Simulation summary

At the rev-vdW-DF2 level, the reaction Ti(CH3)2Cp2* + H* → Ti(CH3)Cp2* + CH4* on Si-terminated C54-TiSi2(111) (remark: this method missed its lab check) shows an E_TS − E_IS, with the reactants adsorbed separately as the initial state of 0.95 eV.